Within transition-state theory on rev-vdW-DF2//r2SCAN+rVV10, the reaction O-H* + MoO2Cl2 → O-MoO2Cl* + HCl at a full inhibitor layer of pinacolborane (bound by HBpin + H* → BC6H12O2* + H2; 2.8 per nm²), less one molecule per cell, on amorphous SiO2 with 4.1 OH per nm² (1.45 nm² cell, gas at 10 Pa) (remark: not checked against measurements; one patch of a glass that a learned potential made; the slab has a lower form; with estimated vibrations) is found to have an Arrhenius activation energy of the reaction from the adsorbed state at 400 °C of 0.57 eV, a base-10 logarithm of the unimolecular rate constant from the adsorbed state in s⁻¹ at 400 °C of 7.5, a log10(k_−1/s⁻¹) for the reverse step at 400 °C of 10.8, an Arrhenius activation energy for desorption of the gaseous product at 400 °C of 0.34 eV, a log10 of the first-order rate constant for desorption of the gaseous product in s⁻¹ at 400 °C of 13.1 and a log10 of the reactive sticking coefficient at 400 °C of -6.2.